First-principles data

Task: estimate the r2SCAN meta-GGA result for tetragonal RuIn₃ [No. 136].
Answer: enthalpy of formation -0.24 eV per atom

Q: What does r2SCAN+rVV10 give for a (123)-oriented surface of orthorhombic Rb₆Au₂Se [No. 71]?
A: The surface energy γ is 0.24 J m-2.

Task: estimate the r2SCAN meta-GGA result for tetragonal MnNi₄ [No. 87].
Answer: mass of S taken up in step 1 relative to initial sample mass 11.1 %

Task: estimate the DFT (PBEsol) result for rhombohedral Ag₃BiTe₃ [No. 148] (compare: mixture).
Answer: PBEsol equilibrium volume 27.05 Å³/atom and PBEsol formation energy -0.072 eV per atom

Task: estimate the G0W0 with the Bethe-Salpeter equation (from r2SCAN) result for orthorhombic Li₄SnSe₄ [No. 62].
Answer: calculated G0W0+BSE optical gap 3.02 eV, lowest direct exciton energy (G0W0+BSE) 3.07 eV and calculated electron–hole binding energy counted in the optical gap E_opt 0.31 eV

Task: estimate the r2SCAN meta-GGA result for tetragonal BaCdPF [No. 129].
Answer: shear modulus 29 GPa and E-modulus 74 GPa

Q: What does r2SCAN meta-GGA give for trigonal Ba₃Ti₃O₆(BO₃)₂ [No. 157] (without spin polarization)?
A: The shear modulus is 48.3 GPa and the E-modulus is 128 GPa.

Q: What does r2SCAN0 give for trigonal BaBe₂(PO₄)₂ [No. 164]?
A: The calculated electronic band gap is 7.86 eV.

Task: estimate the r2SCAN+rVV10 result for hexagonal TiNb₃S₆ [No. 182] (remark: the magnetic order is undecided).
Answer: magnetization M 0.10 μB per atom

Task: estimate the r2SCAN meta-GGA result for a (112)-oriented surface of tetragonal TiRh [No. 123].
Answer: surface energy γ 2.00 J m-2

Q: What does PBEsol+DMFT at 600 K with a fixed double counting give for hexagonal TiVGeC [No. 186] (double counting: fixed, bands: pbesol, kelvin: 600)?
A: The percentage of magnetic-ion-derived states at the poorer edge of the DMFT gap E_g, reported as 0 if E_g is zero or set by a wide band is 0.00 %.

Q: What does r2SCAN meta-GGA give for a (331)-oriented surface of cubic ordered W₀.₇₅Mo₀.₂₅ [No. 225]?
A: The E_vac − E_F is 4.39 eV.

Q: What does r2SCAN+rVV10 give for cubic InBi [No. 225] (without spin polarization)?
A: The theoretical density is 8.94 g cm⁻³, the atomization energy per atom is 2.58 eV per atom and the DOS at the Fermi level is 0.612 per eV per atom.

Q: What does r2SCAN+rVV10 give for tetragonal TaTe₄ [No. 124]?
A: The bulk modulus B_0 is 42 GPa.

Task: estimate the r2SCAN meta-GGA result for 4H-BaRuO₃.
Answer: shear modulus 61 GPa and E-modulus 155 GPa

Q: What does r2SCAN meta-GGA give for a (31̄2̄1)-oriented surface of rhombohedral Pd₃S₈ [No. 148]?
A: The surface energy γ is 0.44 J m-2.